{"formula": "Y2ScHfN4", "sg": "P2/m", "xc": "r2SCAN", "number of 2p electrons per nitrogen atom in filled states": 4.2, "mean energy of the filled nitrogen 2p states measured from the Fermi level [eV]": -4.08}
{"formula": "Sc4Ag3Sn", "sg": "P4/mmm", "xc": "r2SCAN", "number of 5p electrons per tin atom in filled states": 3.5, "mean energy of the filled tin 5p states measured from the Fermi level [eV]": -2.79}